Task: estimate the DFT-PBEsol result for tetragonal LaAu$_2$Ge$_2$ [P4/nmm, No. 129].
Answer: electronic DOS in a window of about ±0.4 eV centered on the Fermi energy 0.350 states/eV per atom

Task: estimate the DFT (LDA) result for the (100) face of tetragonal Cs$_2$GeCl$_5$Br [I4mm, No. 107] (11.0 Å thin film) (remark: doubtful: it includes the strain energy of another functional's geometry).
Answer: surface formation energy 0.17 J/m2

Q: What does MACE-MPA-0 (machine-learned potential) give for Sc4Ni6Sn3Ge [Pm]?
A: The ΔH$_f$ is -0.61 eV/atom.

Q: What does DD-r²SCANH give for $\mathrm{H_{i}}^{×}$ in tetragonal CdZn$_4$SSe$_4$ [I-4m2, No. 119] (cell size N$_{atoms}$ = 30)?
A: The calculated widest band gap in the vicinity of the Fermi level is 1.510 eV, the total magnetic moment per cell is 1 μB and the largest local magnetic moment (spin contribution) is 0.122 μB.

Q: What does r²SCAN+D3(BJ)-ATM give for the (110) face of cubic MgZrRuRh [F-43m, No. 216] (8.9 Å thin film)?
A: The electron work function is 4.25 eV.

Q: What does DFT-HSE06 give for Ta5Nb3N8 [Amm2]?
A: The electronic DOS in a window of about ±0.4 eV centered on the Fermi energy is 0.122 states/eV per atom and the ΔH$_{mix}$ relative to NbN (P63/mmc) and TaN (P63/mmc) is -5.309 meV/atom.

Task: estimate the DFT-HSE06 result for monoclinic MnAg$_7$AuCu$_2$ [Cm, No. 8] (remark: doubtful: it includes the strain energy of another functional's geometry).
Answer: ΔH$_f$ 0.02 eV/atom

Q: What does WC give for orthorhombic Hf$_4$NiPtSi$_6$ [Fmm2, No. 42] (remark: doubtful: it includes the strain energy of another functional's geometry)?
A: The ΔH$_f$ is -0.72 eV/atom.